Crystal & Symmetry & Case & Theory & Remark & Result \\
\hline
Mo₅Si₃-on-Mo₅Si₃(110) thermal ALD (Si-terminated starting surface, MoF₆ pulse, then SiCl₄ pulse, then H₂ pulse) & - & doses: 10 Pa for 2 s then 100 Pa for 10 s then 100 Pa for 10 s, with 5 s purges & a mean-field microkinetic model on rev-vdW-DF2 (worse than guessing on published processes) & this model missed its lab check; saturation is unsure, as dense layers rebuild the surface; self-limited growth, off the film's composition & net per-cycle Mo growth at 400 °C 0.16 atoms/nm²; net per-cycle Si growth at 400 °C 0.00 atoms/nm² \\
one Se atom on free-standing pristine monolayer 1H-WSe2 & - & at the transition state for passing through & rev-vdW-DF2 on r²SCAN+rVV10 geometries & bonds of the sheet break open; new bonds form within the sheet; the top is a crossing of two spin states, not a saddle; changing places with one of the sheet's atoms may be far easier & net spin moment 2 Bohr magnetons \\
extra iron atom in fluorosilicate glass (SiOF) with F content of 7% & - & charge state -1, E_F at midgap, averaged over the lowest-energy site of each cell & r²SCAN+rVV10 on r²SCAN geometries & not checked against measurements; the glass is a bond-switching model & E_sol vs. bulk Fe 5.52 eV; solution energy with a gas-phase Fe atom as reference 0.63 eV \\
rutile GeO2 & P42/mnm & Cu on Ge's site, net spin 4 μB at charge +1 and 3 μB at charge 0 & HSE06 & such values missed their lab check & ħΩ (charge +1, +1/0 configuration coordinate) 36 meV; E(q = 0, R_eq of q = +1) − E(q = 0, R_eq of q = 0) 1.11 eV; electron–phonon coupling strength (Huang–Rhys factor) in charge state 0, from the geometry of charge state +1 23; ħΩ (charge 0, +1/0 configuration coordinate) 41 meV; spectral width of the emission at T = 0 K (e⁻ capture, initial q = +1) 0.56 eV \\
amorphous In-Ga-Zn oxide (In:Ga:Zn = 4:1:1) & - & Zn atom (bonded to 4 O; 3.80 Å from the defect) at an O vacancy with one H 3.2 Å away (charge -1; as H on metal; the missing O was bonded to 2 In, 1 Ga and 1 Zn; the metals nearest to the vacant site are Ga at 1.5 Å, In at 1.9 Å, In at 2.1 Å, Ga at 3.7 Å and In at 3.8 Å) & r2SCAN & such values missed their lab check; a learned potential made the glass; it may ionize in a larger cell; metals trap two of the electrons, and in HSE06 such forms are almost never as stable as charge +1; includes a lasting rearrangement of the glass & nuclear quadrupole coupling constant C_Q of ⁶⁷Zn 18.5 MHz; EFG tensor asymmetry 0.50 \\
bare Ag(111) surface & - & ordered monolayer of the carboxylic acid C7H5F9O2 (R-COOH → RCOO* + ½ H2, R = 1H,1H,2H,2H-perfluorohexyl), areal density 2.78 nm⁻², 1-molecule supercell & rev-vdW-DF2 & - & total number of gauche linkages in the tails 0 per cell; mean number of adsorbate–substrate bonds 3 per molecule; mean O_ads–Ag_surf bond length 2.39 angstrom \\
gas-phase protolysis Ru(MeCp)2 + N2H4 → Ru(NH2NH)(MeCp) + MeCpH & - & MeCpH: 1-methylcyclopentadiene & PBE0-D3(BJ)//ωB97X-D3(BJ) & the same calculation in ωB97M-V missed its lab check on activation energies; the saddle lies below the separated products; part of the path wasn't followed, so the barrier may be higher & ΔH‡ (298 K, singlet path, vs. separated reactants) 179.6 kJ mol⁻¹ \\
amorphous In-Ga-Zn oxide (In:Ga:Zn = 2:3:1) & - & O atom (bonded to 1 In and 2 Ga; to 2 In and 2 Ga without the defect; 2.22 Å from the defect) at an O vacancy holding two H (charge +2; as one H on metal and a hydroxyl; the missing O was bonded to 2 In and 2 Ga; nearest metals Ga at 1.9 Å, Ga at 2.4 Å, In at 2.5 Å, In at 3.0 Å and In at 3.4 Å) & HSE06 on r²SCAN geometries & such values missed their lab check; a learned potential made the glass & oxygen-17 quadrupolar coupling C_Q 5.67 MHz \\
ordered Hf₀.₅Zr₀.₅O₂ & Pc, monoclinic & aluminum–tungsten defect pair (Al_Zr–W_Hf), polar orthorhombic phase, Hf and Zr in alternate (001) planes, charge -2, spin 3/2, about C1 symmetry, nucleus: Zr with 7 O at 2.02 to 2.41 Å, 3.06 Å from the atom with the most spin & r²SCAN on HSE06 geometries & - & spin density integrated over the atom's Voronoi cell 0.084 electrons \\
sapphire (Al₂O₃) & - & fluorine on the oxygen site, charge state -1, C1 symmetry & r2SCAN & - & smallest bond length r(F–Al) at the defect centre 1.737 angstrom; net spin magnetic moment 0 Bohr magnetons \\
wurtzite GaN & P6₃mc, hexagonal & manganese–sulfur defect pair (Mn_Ga–S_N), charge 0, spin 5/2, about Cs symmetry, nucleus: Ga with 4 N at 1.91 to 1.96 Å, 3.22 Å from the atom with the most spin, mean of 2 alike & DD-PBE0 on HSE06 geometries & - & ⁶⁹Ga quadrupolar coupling constant C_Q -9.72 MHz; spin density integrated over the atom's Voronoi cell 0.009 electrons \\
β-Si₃N₄(0001) surface without terminating groups & - & etch step PF3(g) → F (on 1 Si) + PF2 (on 1 N and 1 Si) (PF3 breaking its P-F bond), 1.50 nm² surface cell & RPBE//r²SCAN+rVV10 & not checked against measurements; a barrierless path may exist; the path starts from an adduct; the saddle covers only a later part of the step; the saddle covers only part of the step; the surface is metastable, as it has a lower form & E_a (reverse) 2.76 eV \\
the reactant complex of the gas-phase protolysis WO(NH2)2F2 + NH3 → WO(NH2)3F + HF & - & singlet & ωB97M-V//ωB97X-D3(BJ) & not checked against measurements & 298 K enthalpy referenced to the isolated reactants -71.1 kJ mol⁻¹ \\
fluorinated monoclinic HfO₂(-111) with a surface F density of 18.3 × 10¹⁴ cm⁻² & - & surface Hf atom (bonded to 3 O and 4 F, and to F of the adsorbate; 2.2 Å below the adsorbate-free surface's top heavy atom) beside intact adsorbed MoF6, adsorbate coverage of 0.76 per nm² & r²SCAN ΔSCF on r²SCAN+rVV10 geometries & its lab check passed, but had no case like this; the surface is metastable, as it has a lower form; its calibration, in a metal, may not carry over; a bond of the surface opens; less sure for a transition metal in a compound & BE(Hf 4f7/2) relative to E_vac of the surface prior to adsorption (single-line experimental calibration) 24.90 eV \\
hydroxyl-covered monoclinic ZrO₂(-111) with a bridging OH density of 4.5 × 10¹⁴ cm⁻² & - & surface Zr atom (bonded to 8 O; 1.9 Å below the adsorbate-free surface's top heavy atom) beside intact adsorbed Si(nPr)(OMe)3, adsorbate coverage of 0.75 per nm² & PBEsol ΔSCF on r²SCAN+rVV10 geometries & its lab check passed, but had no case like this; its calibration, in a metal, may not carry over; a bond of the surface opens; less sure for a transition metal in a compound & BE(Zr 3d5/2) relative to E_vac of the surface prior to adsorption (single-line experimental calibration) 185.97 eV \\
HfO₂ (monoclinic, (010) orientation) between TiN(001) electrode layers & - & O atom (bonded to 3 Hf at 2.02 to 2.13 Å; 2.7 Å from the defect's centre; 4.5 Å into the monoclinic HfO2(010) from the electrode's outer plane) at interstitial C (2.1 Å into the monoclinic HfO2(010) from the electrode's outer plane) in a stack & PBEsol ΔSCF on r²SCAN geometries & atoms' shifts narrowly missed their lab check; one small model of the interface; the stack has a lower, rebuilt form; includes a wider rearrangement of the stack; atoms move off their sites; the oxide's binding energies are probably too high & O 1s BE (vs. E_F, calibrated to one measured line) 530.64 eV \\